## CoAlGe (space group P4/nmm)
HSE06 results
magnetic moment: 0.24 μB per atom

## hexagonal GaMn3 (space group P63/mmc, No. 194), (10-10)-oriented surface, slab thickness = 13.2 Å
HSE06 results
remark: not the ground state; doubtful: the cells may be in different spin or electronic states, so their differences needn't come from the stated change
magnetic moment: 2.65 μB per atom

## tetragonal AlCr5 (space group P4/mmm, No. 123), (101)-oriented surface, slab thickness = 8.2 Å
BLYP results
remark: doubtful
magnetic moment: 0.99 μB per atom

## tetragonal Al2Cu2Co (space group I4mm, No. 107), (110)-oriented surface, slab thickness = 6.3 Å
HSE06 results
magnetic moment: 0.35 μB per atom

## tetragonal Fe2Na2OSe2 (space group I4/mmm, No. 139), (100)-oriented surface, slab thickness = 6.0 Å
HSE12s results
magnetic moment: 1.10 μB per atom

## orthorhombic Ga3Mn2Ti (space group Cmmm, No. 65)
PBEsol results
magnetic moment: 0.83 μB per atom

## hexagonal InCo (space group P6/mmm, No. 191), (10-10)-oriented surface, slab thickness = 10.4 Å
r2SCAN results
magnetic moment: 0.82 μB per atom

## orthorhombic Mn2SrGe2 (space group Fmmm, No. 69)
optB86b-vdW results
remark: doubtful: the result may owe much to the strain of another method's geometry
magnetic moment: 1.29 μB per atom

## Fe8Co2Si (space group C2/m), (100) surface, 13.7 Å film
LDA results
magnetic moment: 2.00 μB per atom

## rhombohedral PdPt2Co (space group R-3m, No. 166), (11-20)-oriented surface, slab thickness = 4.1 Å
r2SCAN results
magnetic moment: 0.97 μB per atom

## cubic Ba2PoMnO6 (space group Fm-3m, No. 225), (110)-oriented surface, slab thickness = 5.8 Å
PBEsol+SOC results
remark: not the ground state
magnetic moment: 0.30 μB per atom

## MnCoZn2 (space group I4/mmm), (100) surface, 5.5 Å film
r2SCAN results
magnetic moment: 1.32 μB per atom

## rhombohedral GdRbO2 (space group R-3m, No. 166), (11-20)-oriented surface, slab thickness = 7.0 Å
HSE06 results
magnetic moment: 1.75 μB per atom

## lanthanum vanadite, slab model of the (100) surface, thickness t ≈ 8 Å
r2SCAN results
remark: not the ground state
magnetic moment: 0.40 μB per atom

## O'3-NaNiO2 (space group C2/m)
r2SCAN results
magnetic moment: 0.25 μB per atom

## hexagonal Fe3Y2Si (space group P63/mmc, No. 194), (10-10)-oriented surface, slab thickness = 4.4 Å
HSE06 results
magnetic moment: 1.13 μB per atom

## NiPdP, slab model of the (100) surface, about 14 Å thick, orientation given in the ordered crystal's axes, with manganese in place of the outermost nickel
r2SCAN results
magnetic moment: 0.28 μB per atom

## monoclinic PtIrSnO6 (space group Cm, No. 8)
LDA results
magnetic moment: 0.00 μB per atom

## VIr2Te6 (space group C2/m)
N12 results
magnetic moment: 0.16 μB per atom

## triclinic OsKOCl4 (space group P-1, No. 2)
OFR2 results
magnetic moment: 0.14 μB per atom

## tetragonal FeVTa2 (space group P4/mmm, No. 123), (110)-oriented surface, slab thickness = 8.7 Å
MGGAC results
magnetic moment: 0.49 μB per atom

## trigonal NiCo3Ru2 (space group P3m1, No. 156), (11-20)-oriented surface, slab thickness = 6.5 Å
r2SCAN results
magnetic moment: 1.16 μB per atom

## Fe3Pt2, (001) film, about 9 Å thick ({100} on the underlying cubic axes), with Mn for the outermost Fe
PBEsol results
magnetic moment: 2.31 μB per atom

## monoclinic Ru3Sr2O8 (space group C2/m, No. 12), (110)-oriented surface, slab thickness = 5.4 Å
r2SCAN results
magnetic moment: 0.15 μB per atom